Computed values

| formula | symmetry | case | method | remark | result |
|---|---|---|---|---|---|
| ScIn4N5 | Cm | (010) surface, 5.3 Å film | r²SCAN+D3(BJ)-ATM | - | surface energy σ 1.7 J/m^2 |
| Ca4YIn5 | P4/mmm | (110) surface, 10.7 Å film | SOGGA | - | electron work function 3.3 eV |
| 4Ha-TaSe2 | - | C atom occupying a Se lattice site (site 1 of 4), 1 in 32 | BEEF-vdW | doubtful: the cells may differ in a second way, such as a distortion that only some of them made, so their differences needn't come from the stated change | substitutional energy 2.1 eV |
| Hf2ZrPd9 | P4/mmm | neutral Pd vacancy (site 4 of 4), 24-atom cell, from the pure elements | r2SCAN meta-GGA | - | defect formation enthalpy ΔHf 2.3 eV |
| Cs2PbSn2Te4 | C2/m | neutral Sn-on-Te antisite (5-fold site), 27-atom cell | HSE06 hybrid DFT | - | avg. 1NN radial relaxation around the defect (+ outward, − inward) -0.029 Å; maximum change in position of a host atom 0.084 Å |
| (100)-oriented Ti5In2Sn surface | I4/mmm | 10.3 Å film | HISS | - | electron work function 4.3 eV |
| Ba2Sr4Bi3O2 | I4/mmm | (101) surface, 9.9 Å film | GGA-PBEsol | - | calculated bandgap 0.0 eV |
| (10-10)-oriented AuNiBi2 surface | P-3m1 | 3.8 Å film | GGA-PBEsol | - | surface energy σ 0.5 J/m^2 |
| LaPdNiSb2 | P4/nmm | neutral Pd-site vacancy, 30-atom cell, from the pure elements | MACE-MPA-0 (machine-learned potential) | - | defect formation enthalpy ΔHf 1.1 eV |
| (010)-oriented MnSbS2Cl surface | Pnma | 3.8 Å film | r2SCAN meta-GGA | not the ground state | net magnetic moment μ 1.0 μ_B/atom |
| IrCu7 | Fm-3m | Ag atom occupying a Cu lattice site (next to 10 Cu and 2 Ir), 1 in 28 | BEEF-vdW | - | density of states N(E) averaged over approximately EF ± 0.4 eV 0.481 states/eV per atom |
| bcc Ta | - | - | HSE06 hybrid DFT | - | density of states N(E) averaged over approximately EF ± 0.4 eV 1.095 states/eV per atom |